r2SCAN meta-GGA predicts that Ta3Nb2B6 (Cmmm) has a ΔEf of -0.85 eV/atom. r2SCAN meta-GGA gives inverse spinel Ga₂MgO₄ (Imma) an atomic volume of 10.1 Å³/atom. r2SCAN+rVV10 predicts that Ag₂₄P₇RuTe₃₂ (Cm) has a largest site-resolved magnetic moment of 0.38 μB, a volume magnetization μ0M of 0.00 T and a magnetic energy difference ΔE = E_other − EFM (lowest-energy other order) of -2 meV per magnetic atom. r2SCAN0 predicts that CrO₃₂Zr₁₅ (P1) (remark: the magnetic order is undecided) has a magnetization M of 0.04 μ_B/atom. r2SCAN+rVV10 gives Sr3Ga2O6 (R-3) a ρ of 4.68 g/cm^3, an energy above the lowest-energy combination of other phases of 57 meV/atom and a cohesive energy of 5.27 eV/atom. HSE06 hybrid DFT predicts that Ga₂Se₄Sr (Cccm) has a calculated E_gap of 2.81 eV. r2SCAN+rVV10 predicts that Ag2HgSnTeSe3 (Cm) has a magnetization M of 0.00 μ_B/atom. DFT (PBEsol) predicts that C₃Sn₂Zr₅ (R-3m) has a ΔEf of -0.91 eV/atom. HSE06, as a correction to r2SCAN+rVV10 predicts that the (110) surface of La3GaO6 (Cmc21) has a HSE06 ionization potential of 5.70 eV and an E_vac − EC (HSE06) of 0.19 eV. r2SCAN+rVV10 predicts that Al₁₆Rh₇Sc₆ (Fm-3m) has a modulus of elasticity in shear of 74 GPa and a Young's modulus of elasticity of 189 GPa. r2SCAN meta-GGA gives CuSeY₂ (Cmcm) a ΔEf of -1.14 eV/atom. r2SCAN meta-GGA gives As₄Ga₄HgSe (R3m) a calculated E_gap of 0.47 eV. r2SCAN meta-GGA gives Li₅Pd₃ (Cmmm) a modulus of elasticity in shear of 22 GPa and a Young's modulus of elasticity of 59 GPa. r2SCAN meta-GGA predicts that CoHfPb (110) (F-43m) (no spin) has a WF of 4.20 eV. r2SCAN meta-GGA predicts that CLu₅Si₃ (11-22) (P6₃/mcm) has a WF of 3.36 eV. r2SCAN meta-GGA predicts that Al₈BIn₃P₁₂ (P1) has a ρ of 3.14 g/cm^3, an energy above the lowest-energy combination of other phases of 69 meV/atom and a cohesive energy of 4.02 eV/atom. r2SCAN+rVV10 predicts that N₂Sc₃Si (10-10) (P6₃/mmc) has a WF of 2.93 eV. r2SCAN+rVV10 predicts that thiospinel CuS₄Zr₂ has a magnetization M of 0.00 μ_B/atom. r2SCAN+rVV10 predicts that PbTb₂Te₄ (Pnma) has a modulus of elasticity in shear of 19 GPa and a Young's modulus of elasticity of 50 GPa. r2SCAN+rVV10 predicts that CuNb₃O₈ (C2/m) has a ρ of 3.99 g/cm^3, an energy above the lowest-energy combination of other phases of 185 meV/atom and a cohesive energy of 6.36 eV/atom. DD-r2SCANH with spin-orbit coupling gives Ca₂F₇Rb₃ (P4₂/mnm) a DD-r2SCANH minimum direct gap minus fundamental gap of 0.00 eV. r2SCAN+U gives Gd₂O₉W₂ (010) (P2₁/c) a surface energy γ of 0.93 J/m2. HSE06 hybrid DFT predicts that Ba2Sn3Sb6 (Pnma) has a calculated E_gap of 0.30 eV. r2SCAN meta-GGA gives the (10-17) surface of ilmenite-type MgGeO3 (R-3) a surface energy γ of 1.31 J/m2. r2SCAN meta-GGA predicts that Sr6MgHf(BO3)6 (R-3) has a ΔEf of -3.10 eV/atom. r2SCAN meta-GGA gives CaMg3O4 (Cmmm) a bulk modulus K of 149 GPa. r2SCAN+rVV10 predicts that S₄Se₂Ta₂V (C2/m) has a magnetization M of 0.00 μ_B/atom. r2SCAN meta-GGA gives Sr3WN4 (Pmn21) a calculated E_gap of 2.47 eV. r2SCAN meta-GGA predicts that Au₁₀Hf₇ (Cmce) has a magnetization M of 0.00 μ_B/atom. r2SCAN+rVV10 gives AsInSe (Pbam) a magnetization M of 0.00 μ_B/atom. r2SCAN meta-GGA gives PSc₂Te (R-3m) a magnetization M of 0.00 μ_B/atom. r2SCAN+rVV10 gives alpha-quartz-type BeF₂ (11-20) a surface energy γ of 1.00 J/m2.